cubic LaAg (Pm-3m), lattice fixed to that of LaIn; SCAN; density of states within about 0.2 eV of the Fermi energy: 0.745 states/eV per atom; Fermi-surface average of vF: 5.702 10⁵ m/s
CaZnGa3 (I-4m2); DFT-PBEsol; wavenumber of the lowest-lying optical phonon at the Brillouin zone centre (negative if imaginary): 60.88 1/cm